First-principles data

Au5CuIn2 (Pmm2), (010) biaxial strain, ε = -1% by WC (remark: doubtful: the k-mesh, or the interpolation on it, may be too coarse) → density of states within about 0.2 eV of the Fermi level 0.327 states/eV per atom
C5MoSi2Ta2 (P3m1), ordered P3m1 structure with 43% unlike-atom pairs by r2SCAN → density of states within about 0.4 eV of the Fermi level 0.411 states/eV per atom